Computed values

## Pt2PdGa [P4/mmm], (110) surface
r2SCAN meta-GGA results
E_surf: 1.70 J m-2

## TiCrO5 [Cc], (110) surface plane, nonmagnetic calculation
r2SCAN+rVV10 results
E_surf: 0.53 J m-2